DFT results

CsCl-type ruthenium monoaluminide
functional: rSCAN
DOS near E_F (about ±0.2 eV): 0.768 states/eV per atom
⟨v_F⟩: 5.750 10⁵ m/s

Ag5Mg [R32]
functional: HSE03
DOS near E_F (about ±0.2 eV): 0.248 states/eV per atom

tetragonal ordered Pd4Te0.5S0.5 [P-4], (001) plane strained biaxially by -2.4%
functional: r2SCAN+SOC
DOS near E_F (about ±0.2 eV): 0.452 states/eV per atom
energy relative to the unstrained structure: 6.933 meV per atom
average in-plane normal stress (+ tensile, − compressive): -2.753 GPa

orthorhombic BiCLaNi2 [Cmcm]
functional: LDA
DOS near E_F (about ±0.2 eV): 0.727 states/eV per atom

tetragonal Al6AuLa [P4/mmm]
functional: PBEsol
DOS near E_F (about ±0.2 eV): 0.292 states/eV per atom
G_H: 41.79 GPa
modulus of elasticity (Hill average): 107.8 GPa
C11: 125.6 GPa
C12: 52.73 GPa
C13: 69.85 GPa

tetragonal Co2HfSi2 [I4/mmm], (110) plane strained biaxially by +2%
functional: HISS
DOS near E_F (about ±0.2 eV): 0.264 states/eV per atom
energy relative to the unstrained structure: 15.27 meV per atom
average in-plane normal stress (+ tensile, − compressive): 9.262 GPa

Cd2SnSiAs4 [I-42m], +2.4% uniaxial strain along [100]
functional: vdW-DF-cx
DOS near E_F (about ±0.2 eV): 0.117 states/eV per atom

CaNi2Si2N [I4/mmm]
functional: r2SCAN
DOS near E_F (about ±0.2 eV): 0.302 states/eV per atom

orthorhombic Al3CdRu2 [Cmmm]
functional: PBEsol
DOS near E_F (about ±0.2 eV): 0.342 states/eV per atom
free-carrier plasma energy averaged over all directions: 4.456 eV
(ρλ)_avg over directions: 14.73 10⁻¹⁶ Ω m²

orthorhombic MoNi5 [Cmmm]
functional: LDA
DOS near E_F (about ±0.2 eV): 0.902 states/eV per atom

Mn5Ge [Cmmm]
functional: WC
remark: doubtful
DOS near E_F (about ±0.2 eV): 1.112 states/eV per atom
spin polarisation in the vicinity of the Fermi level: 8.76 %
maximum local spin moment: 2.348 μB

orthorhombic Al5Si [Cmmm]
functional: vdW-DF-C09
DOS near E_F (about ±0.2 eV): 0.389 states/eV per atom